Computed values

GeBr4 (space group P-43m) (+3% biaxial strain in the (001) plane) was studied in LDA, where its electron band mass equals 0.38 m_e.